Computed values

Compound; Symmetry; Functional; Remark; Volume [Å³/atom]
HfZrN2; C2/m; SevenNet-0 (machine-learned potential); -; 12
Sn4PbHgSe6; C2/m; PET-MAD-S 1.6 (machine-learned potential); -; 27
AgCu2GaS4; Pmn21; SevenNet-0 (machine-learned potential); -; 20
Fr4NaAg3S4; C2/m; DFT-r2SCAN; -; 36
Si2Ge3C3; Cm; PET-OMAD-S+D3(BJ) (machine-learned potential); -; 13
Co2Ni; I4/mmm; PET-OMat-S (machine-learned potential); -; 11
TaWMo2Ru2Pt2; Cmmm; SevenNet-0 (machine-learned potential); -; 16
NbWMo; I4mm; DFT-r2SCAN; -; 16
NbNiSi2; P4/nmm; DFT-r2SCAN; doubtful; 14
Mo2RhAl; P4/mmm; DFT-r2SCAN; -; 15
Ti3Te; Pm-3n; PET-OMat-S (machine-learned potential); -; 18
CsAlTe2; C2/c; DFT-r2SCAN; -; 42
ZnMoF6; R-3; r2SCAN+rVV10; -; 13
Y5CuGa4; P4/mmm; PET-MAD-S 1.6 (machine-learned potential); -; 22
Cs2SrZn2Se4; C2/m; DFT-HSE06; -; 32
LiBaBiI6; P312; DFT-r2SCAN; -; 44
La6GeTe5; C2/m; DFT-PBEsol; -; 32
yttrium hexaboride; Pm-3m; DFT-PBEsol; -; 10
Na2Li2ZrO4; C2/m; DFT-HSE06; -; 12
ordered Y4Te0.5Se0.5S4; P-1; DFT-PBEsol; -; 24
V2MoSi; P42/mmc; DFT-r2SCAN; -; 13
Sr2CuPAs; Cmc21; DFT-r2SCAN; -; 26
Ba2Sr2Au2O; I4/mmm; DFT-PBEsol; -; 31
Ta4V4GaGe3; P2/m; DFT-r2SCAN; -; 15
LiPoO2Br; P21/m; DFT-HSE06; -; 19
MoWSi6C8; Amm2; DFT-PBEsol; -; 11
Li2CdSiS3Te; Cm; DFT-PBEsol; -; 22
Si2S3O; C2; DFT-r2SCAN; -; 21
InGa3AsBi3; Amm2; DFT-r2SCAN; -; 31
Ta2Pd4AgHg2; C2/m; DFT-PBEsol; -; 16
ordered In0.6Al0.4P; C2; DFT-PBEsol; -; 23
MgZn4Se5; I-4; DFT-HSE06; -; 24